First-principles data

Crystal & Space group & Functional & Result \\
\hline
monoclinic MnIn$_{2}$I$_{4}$ & P2$_{1}$/m & r²SCAN+U+rVV10 & volume 39.3 Å³/atom \\
tetragonal Fe$_{5}$Co & P4/mmm & r²SCAN & Fe 3d orbital occupancy per atom 6.8; mean energy of the filled iron 3d states measured from the Fermi level -2.48 eV; Co 3d orbital occupancy per atom 7.8; mean energy of the filled cobalt 3d states measured from the Fermi level -2.58 eV \\
orthorhombic Tb$_{2}$Rh$_{3}$Sn$_{5}$ & Cmc2$_{1}$ & r²SCAN & DOS at the Fermi level 0.40 per eV per atom \\
orthorhombic Cs$_{5}$P$_{2}$I$_{2}$ & Cmce & r²SCAN+rVV10 & total spin mag. moment incl. SO coupling 1.00 μB per formula unit \\
LiCe3S6 & Cmc21 & HSE06 & calculated direct band gap 0.53 eV \\
orthorhombic (N$_{2}$H$_{6}$)(AsF$_{3}$)F$_{2}$ & Ama2 & r²SCAN+rVV10 & unsigned quadrupole coupling constant (QCC) of N 4.33 MHz; N NQR frequency ν$_{NQR}$ (highest line) 3.32 MHz \\
monoclinic BiGa$_{2}$BO$_{6}$ & C2/c & r²SCAN shifted to the HSE06 gap & refractive index n (λ → ∞) 1.98; high-frequency dielectric constant 3.92; refractive index n (λ = 589 nm) 2.03; optical birefringence (λ → ∞) 0.077; double refraction for 589 nm light 0.078; Abbe number 28 \\
La4IrPt2 & C2/m & r²SCAN & bandwidth of hyperbolic dispersion 0.00 eV; interband ε$_{2}$ averaged over 800–2500 nm 30 \\
orthorhombic Y$_{2}$Cu$_{3}$Zn$_{4}$ & Fmmm & r²SCAN & Y 4d partial density of states at the Fermi level per eV per Y atom 0.72; Cu 3d partial density of states at the Fermi level per eV per Cu atom 0.10; Zn 3d partial density of states at the Fermi level per eV per Zn atom 0.007 \\
tetragonal CaRhAlSi$_{2}$ & I$\bar{4}$m2 & r²SCAN & plasma energy ħω_p 4.11 eV; Fermi velocity v$_{F}$ (rms) 6.68 ×10⁵ m/s; figure of merit ρ$_{0λ}$ 20.3 ×10⁻¹⁶ Ω m²; minimum plasma frequency 3.31 eV; ħω_p (max) 4.46 eV; resistivity scaling figure of merit ρλ for the best axis 17.5 ×10⁻¹⁶ Ω m² \\
monoclinic GeRuTe & P2$_{1}$/c & r²SCAN & energy above hull (E$_{hull}$) 71 meV atom⁻¹; cohesive energy E$_{c}$ 4.41 eV per atom; mass density 8.60 g/cc; formation energy per atom including spin-orbit coupling -0.258 eV per atom \\
orthorhombic MoFe$_{2}$P$_{12}$ & Pbcn & r²SCAN & hole mass parallel to the c-axis 0.86 m0; m$_{h}$* (∥ b) 2.2 m0; hole effective mass along the a axis 2.6 m0 \\